Calculated properties

At the SevenNet-0+D3(BJ) (machine-learned potential) level, the S_I defect in LaFBrI [R3m] (substitution level 1/7) shows an energy of substitution of 0.80 eV.
According to DFT-PBEsol, the Zn_Ag defect (11-fold site) in Au₂Ag₇ [P6̄2m] (substitution level 1/21) has an energy of substitution of -0.33 eV.